DFT results

Q: What does transition-state theory on rev-vdW-DF2//r2SCAN+rVV10 give for the reaction O-H* + Mo(NtBu)2(NMe2)2 → O-Mo(NtBu)2(NMe2)* + HNMe2 (Mo(NtBu)2(NMe2)2 = bis(tert-butylimido)bis(dimethylamido)molybdenum) at a full inhibitor layer of acetic acid (bound by AcOH + OH* → C2H3O2* + H2O; 3.4 per nm²), less one molecule per cell, on OH-terminated amorphous SiO2 (4.1 OH nm⁻²) (1.45 nm² cell, gas at 10 Pa) (remark: not checked against measurements; an unconfirmed saddle; one patch of a glass that a learned potential made; the separated products may be too high; the slab has a lower form; with estimated vibrations)?
A: The log10(net TOF / s⁻¹) at 150 °C, without competing reactions is 4.1, the log10(net TOF / s⁻¹) at 250 °C, without competing reactions is 3.6 and the log10(net TOF / s⁻¹) at 350 °C, without competing reactions is 2.6.

Task: estimate the transition-state theory on r2SCAN+rVV10 result for the reaction Mo(cht)(CO)3 → C10H7MoO3* + H* (by C-H scission, with the H going to the surface's N; Mo(cht)(CO)3 = tricarbonyl(cycloheptatriene)molybdenum) on clean TiN(100) surface (1.16 nm² cell, gas at 10 Pa) (remark: this method missed its lab check on sticking probabilities; the adsorbed molecule has a nearly broken bond; the product can fall back, so it assumes a further step that takes 1 s; with estimated vibrations).
Answer: log10(net TOF / s⁻¹) at 150 °C, without competing reactions -17.2, log10(net TOF / s⁻¹) at 250 °C, without competing reactions -13.9, log10(net TOF / s⁻¹) at 350 °C, without competing reactions -11.6 and log10(net TOF / s⁻¹) at 450 °C, without competing reactions -10.0

Task: estimate the transition-state theory on HSE06-D3(BJ)//r2SCAN+rVV10 result for the reaction N-H* + Ru(tmm)(CO)3 → N-Ru(CO)3(tmm·H)* (Ru(tmm)(CO)3 = tricarbonyl(trimethylenemethane)ruthenium) at a full inhibitor layer of butyltrihydroxysilane (bound by Si(nBu)(OH)3 + NH2* → SiC4H11O3* + NH3; 3.4 per nm²) on amorphous Si3N4 surface with 4.3 NH2 nm⁻² and 4.3 NH nm⁻² (1.16 nm² cell, gas at 10 Pa) (remark: not checked against measurements; from a constrained structure, not a true saddle; its edge-sharing tetrahedra may be unusually reactive; one patch of a glass that a learned potential made; the final products' energy is unknown; the slab has a lower form; with estimated vibrations).
Answer: log10(net TOF / s⁻¹) at 150 °C, without competing reactions -50.7, log10(net TOF / s⁻¹) at 250 °C, without competing reactions -41.1 and log10(net TOF / s⁻¹) at 350 °C, without competing reactions -34.5

Task: estimate the transition-state theory on r2SCAN+rVV10 result for the reaction Mo(C6H6)2 → Mo(C6H6)* + C6H6 at a full inhibitor layer of acetylacetone (enol) (bound by Hacac + OH* → C5H7O2* + H2O; 3.6 per nm²) on amorphous Al2O3 with 7.2 OH per nm² (1.11 nm² cell, gas at 10 Pa) (remark: not checked against measurements; a higher saddle may lie on the way; a structure isn't fully relaxed; from a constrained structure, not a true saddle; one patch of a glass that a learned potential made; the slab has a lower form; with estimated vibrations).
Answer: log10(net TOF / s⁻¹) at 150 °C, without competing reactions -47.7, log10(net TOF / s⁻¹) at 250 °C, without competing reactions -38.4 and log10(net TOF / s⁻¹) at 350 °C, without competing reactions -32.1

Q: What does transition-state theory on optB88-vdW//r2SCAN+rVV10 give for the reaction HfCl4 → HfCl3* + Cl* at a full inhibitor layer of pyridine (bound by pyridine → C5H4N* + ½ H2; 4.7 per nm²), less one molecule per cell, on W(110) (clean surface) (1.48 nm² cell, gas at 10 Pa) (remark: not checked against measurements; a higher saddle may lie on the way; the inhibitors move aside, over an unknown barrier; the product can fall back, so it assumes a further step that takes 1 s; with estimated vibrations)?
A: The log10(net TOF / s⁻¹) at 150 °C, without competing reactions is -16.0, the log10(net TOF / s⁻¹) at 250 °C, without competing reactions is -12.8 and the log10(net TOF / s⁻¹) at 350 °C, without competing reactions is -10.7.

Q: What does transition-state theory on r2SCAN+rVV10 give for the reaction HfCp(NMe2)3 → C11H22HfN3* + H* (by C-H scission; HfCp(NMe2)3 = (cyclopentadienyl)tris(dimethylamido)hafnium) at a full inhibitor layer of ethanol (bound by EtOH → C2H5O* + ½ H2; 4.7 per nm²), less one molecule per cell, on bare Cu(111) (1.48 nm² cell, gas at 10 Pa) (remark: not checked against measurements; assumes that the H is carried off; the inhibitors move aside, over an unknown barrier; with estimated vibrations)?
A: The log10(net TOF / s⁻¹) at 150 °C, without competing reactions is -6.1, the log10(net TOF / s⁻¹) at 250 °C, without competing reactions is -5.5 and the log10(net TOF / s⁻¹) at 350 °C, without competing reactions is -5.0.

Task: estimate the transition-state theory on HSE06-D3(BJ)//r2SCAN+rVV10 result for the reaction O-[C3H9Si]* + HfCl4 → O-HfCl3* + [C3H9Si]Cl at a full inhibitor layer of (dimethylamino)trimethylsilane (bound by SiMe3(NMe2) + H* → SiC3H9* + C2H7N; 3.4 per nm²), less one molecule per cell, on OH-terminated amorphous TiO2 (4.1 OH nm⁻²) (1.46 nm² cell, gas at 10 Pa) (remark: not checked against measurements; one patch of a glass that a learned potential made; with estimated vibrations).
Answer: log10(net TOF / s⁻¹) at 150 °C, without competing reactions -8.5, log10(net TOF / s⁻¹) at 250 °C, without competing reactions -4.4 and log10(net TOF / s⁻¹) at 350 °C, without competing reactions -1.6

Task: estimate the transition-state theory on HSE06-D3(BJ)//r2SCAN+rVV10 result for the reaction [C4H9O3P]H* + Ru(EtCp)2 → [C4H9O3P]Ru(EtCp)* + EtCpH (Ru(EtCp)2 = bis(ethylcyclopentadienyl)ruthenium) at a full inhibitor layer of butylphosphonic acid (bound by BuPO3H2 + OH* → PC4H10O3* + H2O; 4.7 per nm²), less one molecule per cell, on OH-terminated amorphous Ta2O5 (4.7 OH nm⁻²) (1.27 nm² cell, gas at 10 Pa) (remark: not checked against measurements; from a constrained structure, not a true saddle; one patch of a glass that a learned potential made; the reference layer relaxed to a lower form; the separated products may be too high; the slab has a lower form; with estimated vibrations).
Answer: log10(net TOF / s⁻¹) at 150 °C, without competing reactions -17.3, log10(net TOF / s⁻¹) at 250 °C, without competing reactions -13.1 and log10(net TOF / s⁻¹) at 350 °C, without competing reactions -10.3